Compound  Space group  Theory  Result
Cs₆MgBr₈  Fm3̄m  r2SCAN+rVV10  electron density of states mass 0.48 m_e; effective density of conduction states at 300 K 8.5e+18 per cm³; distance to the next conduction band 1.16 eV; hole mass 2.8 m_e; hole density of states mass 9.4 m_e; effective density of valence states at 300 K 7.3e+20 per cm³
Cs2KSc3F12  R-3m  r²SCAN  electron density of states mass 11 m_e; effective density of conduction states at 300 K 9e+20 per cm³; distance to the next conduction band 0.00 eV; hole mass 18 m_e; hole density of states mass 22 m_e; effective density of valence states at 300 K 2.6e+21 per cm³
RbTlNiBr6  P312  r2SCAN+U+rVV10  electron density of states mass 0.60 m_e; effective density of conduction states at 300 K 1.2e+19 per cm³; distance to the next conduction band of its spin 0.94 eV; distance to the conduction bottom of the other spin 0.04 eV; hole mass 4.0 m_e; hole density of states mass 7.6 m_e
K2NpBr2Cl4  C2/m  r2SCAN+rVV10  electron density of states mass 7.6 m_e; effective density of conduction states at 300 K 5.3e+20 per cm³; distance to the next conduction band of its spin 0.01 eV; distance to the conduction bottom of the other spin 0.54 eV; hole mass 16 m_e; hole density of states mass 11 m_e
Cs₄PbO₃  P2₁  r2SCAN+rVV10  electron density of states mass 4.3 m_e; effective density of conduction states at 300 K 2.2e+20 per cm³; distance to the next conduction band 0.13 eV; hole mass 14 m_e; hole density of states mass 12 m_e; effective density of valence states at 300 K 1e+21 per cm³
Ba₂SiPo₂S₂  P2₁/m  r2SCAN+rVV10  electron density of states mass 0.55 m_e; effective density of conduction states at 300 K 1e+19 per cm³; distance to the next conduction band 0.48 eV; hole mass 0.54 m_e; hole density of states mass 0.67 m_e; effective density of valence states at 300 K 1.4e+19 per cm³
SrCaSn2O6  Pmc21  r²SCAN  electron density of states mass 0.40 m_e; effective density of conduction states at 300 K 6.3e+18 per cm³; distance to the next conduction band 2.56 eV; hole mass 2.7 m_e; hole density of states mass 4.2 m_e; effective density of valence states at 300 K 2.2e+20 per cm³
(C₆H₈N₄)I₂  C2/m  r2SCAN+rVV10  electron density of states mass 3.7 m_e; effective density of conduction states at 300 K 1.8e+20 per cm³; distance to the next conduction band 0.64 eV; hole mass 8.7 m_e; hole density of states mass 15 m_e; effective density of valence states at 300 K 1.4e+21 per cm³
GdMoO₄  I4₁/amd  r2SCAN+U  electron density of states mass 3.9 m_e; effective density of conduction states at 300 K 1.9e+20 per cm³; distance to the next conduction band of its spin 0.10 eV; hole mass 3.9 m_e; hole density of states mass 3.5 m_e; effective density of valence states at 300 K 1.7e+20 per cm³
SrScO(AsO₄)  C2/c  r²SCAN  electron density of states mass 0.52 m_e; effective density of conduction states at 300 K 9.4e+18 per cm³; distance to the next conduction band 1.28 eV; hole mass 1.3 m_e; hole density of states mass 6.9 m_e; effective density of valence states at 300 K 4.5e+20 per cm³
Cs₃KAu₂Sb₂  Pm  r2SCAN+rVV10  electron density of states mass 0.54 m_e; effective density of conduction states at 300 K 1e+19 per cm³; distance to the next conduction band 0.43 eV; hole mass 1.9 m_e; hole density of states mass 1.9 m_e; effective density of valence states at 300 K 6.7e+19 per cm³
Na2Ni(CO3)2  R-3  r2SCAN+U  electron density of states mass 5.4 m_e; effective density of conduction states at 300 K 3.1e+20 per cm³; distance to the next conduction band of its spin 0.19 eV; hole mass 4.5 m_e; hole density of states mass 5.1 m_e; effective density of valence states at 300 K 2.9e+20 per cm³
Rb₂InGaF₆  R3̄  r²SCAN  electron density of states mass 1.1 m_e; effective density of conduction states at 300 K 2.8e+19 per cm³; distance to the next conduction band 1.14 eV; hole mass 2.2 m_e; hole density of states mass 7.6 m_e; effective density of valence states at 300 K 5.2e+20 per cm³
KLi₂CrH₆  Pnnm  r²SCAN  electron density of states mass 4.2 m_e; effective density of conduction states at 300 K 2.2e+20 per cm³; distance to the next conduction band of its spin 0.00 eV; hole mass 1.9 m_e; hole density of states mass 1.5 m_e; effective density of valence states at 300 K 4.6e+19 per cm³
CoCrWO₆  P4₂nm  r2SCAN+U  electron density of states mass 1.3 m_e; effective density of conduction states at 300 K 3.7e+19 per cm³; distance to the next conduction band of its spin 0.42 eV; hole mass 4.9 m_e; hole density of states mass 5.6 m_e; effective density of valence states at 300 K 3.3e+20 per cm³
Pr₂Cu₂O₅  Pbam  r²SCAN  electron density of states mass 2.5 m_e; effective density of conduction states at 300 K 9.7e+19 per cm³; distance to the next conduction band of its spin 0.00 eV; hole mass 2.5 m_e; hole density of states mass 6.0 m_e; effective density of valence states at 300 K 3.7e+20 per cm³
CaMnB2O5  P21/c  r2SCAN+U  electron density of states mass 0.54 m_e; effective density of conduction states at 300 K 9.9e+18 per cm³; distance to the next conduction band of its spin 0.52 eV; hole mass 7.1 m_e; hole density of states mass 7.2 m_e; effective density of valence states at 300 K 4.9e+20 per cm³
Mg₃NpN₄  I4/mmm  r²SCAN  electron density of states mass 5.7 m_e; effective density of conduction states at 300 K 3.4e+20 per cm³; distance to the next conduction band of its spin 0.00 eV; hole mass 1.8 m_e; hole density of states mass 4.6 m_e; effective density of valence states at 300 K 2.5e+20 per cm³
TlMgMnCl₆  P3̄  r2SCAN+U+rVV10  electron density of states mass 1.1 m_e; effective density of conduction states at 300 K 2.9e+19 per cm³; distance to the next conduction band of its spin 3.55 eV; hole mass 4.4 m_e; hole density of states mass 9.9 m_e; effective density of valence states at 300 K 7.8e+20 per cm³
Cs₄K₃LiBr₈  R3̄m  r2SCAN+rVV10  electron density of states mass 0.40 m_e; effective density of conduction states at 300 K 6.2e+18 per cm³; distance to the next conduction band 0.52 eV; hole mass 4.1 m_e; hole density of states mass 4.2 m_e; effective density of valence states at 300 K 2.1e+20 per cm³
Rb₃H₆TeO₆Cl₃  R3̄c  r²SCAN  electron density of states mass 0.90 m_e; effective density of conduction states at 300 K 2.2e+19 per cm³; distance to the next conduction band 0.58 eV; hole mass 21 m_e; hole density of states mass 24 m_e; effective density of valence states at 300 K 3e+21 per cm³
Fr2MoF5  P4/mmm  r2SCAN+U  electron density of states mass 0.52 m_e; effective density of conduction states at 300 K 9.5e+18 per cm³; distance to the next conduction band of its spin 0.07 eV; hole density of states mass 16 m_e; effective density of valence states at 300 K 1.6e+21 per cm³; distance to the next valence band of its spin 0.37 eV
GaTaO₄  Pnc2  r²SCAN  electron density of states mass 1.9 m_e; effective density of conduction states at 300 K 6.4e+19 per cm³; distance to the next conduction band 0.36 eV; hole mass 2.3 m_e; hole density of states mass 5.7 m_e; effective density of valence states at 300 K 3.4e+20 per cm³
CaReO₄Cl·2H₂O  Cmcm  r²SCAN  electron density of states mass 1.9 m_e; effective density of conduction states at 300 K 6.4e+19 per cm³; distance to the next conduction band 0.11 eV; hole mass 14 m_e; hole density of states mass 21 m_e; effective density of valence states at 300 K 2.4e+21 per cm³